DFT results

HgMnF3 (space group No. 63)
functional: PBE+U
V/N: 17 A^3/atom

PZT 50/50 (space group No. 160), +1.6% (0001) biaxial strain
functional: GGA-PBEsol
computed band-gap energy: 2.6 eV

MgZnTe2 (space group No. 156), -1.6% (0001) biaxial strain
functional: GGA-PBEsol
static εr: 10

GaAlSb2 (space group No. 115)
functional: PET-OMAD-S (machine-learned potential)
lowest q = 0 optical phonon frequency ν_opt (minus sign if imaginary): 59.87 cm-1

Mg2TiSiO6 (space group R3), -2.4% uniaxial strain along [11-20]
functional: rigid-ion Morse (force field)
V/N: 10 A^3/atom

Ba2TiSnO6 (space group No. 25), +2% (001) biaxial strain
functional: PBEsol0
computed band-gap energy: 3.6 eV

ZrPt (space group No. 221)
functional: r²SCAN+rVV10
density of states within about 0.2 eV of the Fermi energy: 0.913 states/eV per atom
average vF: 5.967 10⁵ m/s

Co3Ti2Si4 (space group No. 164)
functional: MACE-MPA-0 (machine-learned potential)
remark: without LO-TO splitting
highest Γ-point phonon frequency: 360 cm-1

SnSSe (space group No. 12), +1% strain applied along the [010] axis
functional: PET-OMAD-S+D3(BJ) (machine-learned potential)
total energy per atom referenced to zero strain: 0.608 meV per atom
uniaxial normal stress (compression negative): 0.870 GPa

PdPt5Ge3 (space group No. 38)
functional: PET-MAD-S 1.6 (machine-learned potential)
V/N: 16 A^3/atom

SnSiO4 (space group F-43m), on the lattice of TiSiO4
functional: GGA-PBEsol
computed minimum direct band gap: 3.780 eV

gamma-titanium monohydride (space group No. 131), +3% biaxial (001) strain at constant perpendicular cell length
functional: LDA (VWN)
density of states within about 0.2 eV of the Fermi energy: 0.663 states/eV per atom
average vF: 2.288 10⁵ m/s

VSn3S8 (space group P2/m), -1.6% uniaxial strain along [010]
functional: PBE+D3(BJ)
density of states within about 0.4 eV of the Fermi energy: 0.312 states/eV per atom
DOS spin polarization near EF: 46.90 %
highest spin magnetic moment among all atomic sites: 0.727 μB
total energy per atom referenced to zero strain: 1.969 meV per atom
uniaxial normal stress (compression negative): -1.911 GPa

SiGe (space group No. 38), +2.4% (100) biaxial strain
functional: DFT-LDA
total energy per atom referenced to zero strain: 14.07 meV per atom
avg. in-plane stress (+ = tension): 4.421 GPa

VMoN2 (space group No. 187), +2% (0001) biaxial strain
functional: MACE-MPA-0 (machine-learned potential)
remark: without LO-TO splitting
highest Γ-point phonon frequency: 544 cm-1

spinel hafnium(IV) nitride
functional: GGA-PBE
reciprocal of the direction-averaged inverse hole effective mass: 0.661 m_0